DFT results

## amorphous 5:1:6 indium-gallium-zinc oxide, O atom (bonded to 2 In and 2 Zn; 3.27 Å from the defect) at interstitial H (charge -1; as a hydroxyl; nearest metals Zn at 2.6 Å, In at 2.7 Å, Ga at 2.8 Å, Zn at 2.8 Å and In at 2.8 Å)
DFT-r2SCAN results
remark: such values missed their lab check; a learned potential made the glass; it may ionize in a larger cell; metals trap two of the electrons, and in HSE06 such forms are almost never as stable as charge +1
¹⁷O quadrupolar coupling constant C_Q: 2.67 MHz
electric field gradient asymmetry parameter: 0.42

## bilayer of WSiGeN4 (N-Si-N-W-N-Ge-N from the bottom) on MoSi2N4 sliding from AbBcBbA BaAcAaB to AbBcBbA CbBaBbC stacking, sites lettered from the bottom, anions in capitals, strained to a common lattice
rev-vdW-DF2 results
remark: not checked against measurements; this method probably binds layers somewhat too strongly
interlayer binding energy (in AbBcBbA BaAcAaB stacking): 25.99 meV/Å²
sliding barrier (out of AbBcBbA BaAcAaB stacking): 43.48 meV per unit cell
sliding barrier per area (out of AbBcBbA BaAcAaB stacking): 5.847 meV/Å²
sliding barrier (out of AbBcBbA CbBaBbC stacking): 0.48 meV per unit cell

## dissociation of adsorbed HCOOH into adsorbed CHOH and O on Ir(111) at an EtCp precoverage of 1.9 nm⁻², 1.61 nm² cell
rev-vdW-DF2 results
remark: not checked against measurements
ΔEr (each adsorbed species calculated separately): 0.19 eV

## Ni2Al3 in P-3m1, Na on Al's site, the lowest of the inequivalent sites
DFT-r2SCAN results
remark: not checked against measurements
Na impurity formation energy, referenced to bulk Na and bulk Al: 3.14 eV

## zincblende ZnS in F-43m, Rh incorporated on the Zn sublattice
r2SCAN with HSE06 band edges results
remark: a charge may not be stable
highest thermodynamically stable charge state: 2 e

## reaction AlH(dmap)* → AlH* + dmap* on Ni(111), dmap: 1-dimethylamino-2-propoxide
rev-vdW-DF2 results
remark: this method puts whole depositions too far uphill
ΔEr (each adsorbed species calculated separately): -0.27 eV

## pristine cobalt (0001) substrate, O atom (bonded to H and S) of intact adsorbed MeSO3H, coverage 1.19 per nm²
r2SCAN on r2SCAN+rVV10 geometries results
remark: at best metastable, as a reacted form is lower
Bader atomic charge q(O) in the electronic ground state: -1.32 e
Bader atomic charge q(O) in the core-hole final state, hole charge counted: -0.84 e
adsorbate Bader electron gain in the core-hole state (overstates charge transfer): 0.49

## α-quartz SiO2 in P3221, C on Si's site next to interstitial Li, charge 0, spin 1/2, about C1 symmetry, nucleus: C with 3 O at 1.32 to 1.40 Å, part of the defect and with the most spin
DFT-HSE06 results
A_iso(¹³C): 471 MHz
anisotropic ¹³C HFC A_aniso (A∥ = A_iso + 2A_aniso): 72.3 MHz
N↑ − N↓ in the atom's Voronoi cell: 0.673 electrons
atomic s spin population ρs (PAW sphere): 0.073 electrons
site-projected net spin of p character (PAW sphere): 0.350 electrons

## amorphous LaAlO3 network, reaction Al-O + H2 → Al-H + H-O of one molecule with one Al-O bond, at one 1.81 Å bond picked as typical, with the attacked Al bonded to 5 O, and the leaving O to 2 Al and 1 La at angles of 114° and 125° to the bond
r2SCAN+rVV10 results
remark: this method missed its lab check on reaction energies; a learned potential made the glass; other bonds change too; the search is unsure in glasses with a metal; the attacked bond doesn't fully break
reaction energy relative to the gas-phase molecule and the pristine glass (negative = exothermic): 1.62 eV

## zirconium carbide (ZrC) in Fm-3m, Rh interstitial
optB86b-vdW on r2SCAN geometries results
remark: not checked against measurements; it pushes an atom of C off its site
dissolution energy of Rh, referenced to bulk Rh: 6.37 eV

## amorphous In-Ga-Zn oxide (In:Ga:Zn = 1:2:1), Zn atom (bonded to 4 O; 2.09 Å from the defect) at an O vacancy (charge +2; the missing O was bonded to 1 In, 1 Ga and 1 Zn; nearest metals Ga at 1.9 Å, Zn at 2.1 Å, In at 3.0 Å, In at 3.1 Å and In at 3.4 Å)
DFT-r2SCAN results
remark: not checked against measurements; a learned potential made the glass; the structure isn't a minimum in HSE06; includes a lasting rearrangement of the glass; without the cell's charged background, about 0.2 eV higher per unit of positive charge; with the core hole its sign may differ
initial-state Zn 1s core-level binding energy shift relative to the Zn average in the defect-free film: 0.24 eV
Zn 1s binding energy shift without final-state effects, relative to the same atom in the absence of the defect: 0.17 eV

## the gas-phase silylation RuCl4 + SiH2Cl2 → Ru(SiHCl2)Cl3 + HCl
ωB97M-V//ωB97X-D3(BJ) results
remark: not checked against measurements; a ground state's spin is unsure
molar reaction enthalpy ΔrH at T = 298 K: -51.5 kJ/mol
ΔG of reaction at 100 °C and 1 bar: -52.4 kJ/mol
ΔG of reaction at 200 °C and 1 bar: -52.3 kJ/mol
ΔG of reaction at 300 °C and 1 bar: -52.2 kJ/mol
ΔG of reaction at 400 °C and 1 bar: -52.2 kJ/mol